Computed values

defect chalcopyrite cadmium thiogallate | PBEsol | unit-cell parameter a 5.520 Å | unit cell dimension c 10.191 Å; vs experiment: a = 5.577, c = 10.08 Å (defect chalcopyrite, 298 K)
α-MnS (Fm-3m) | HSE06 | ΔHf -1.17 eV per atom; vs experiment: formation enthalpy -51.2 kcal/mol (α, 298 K)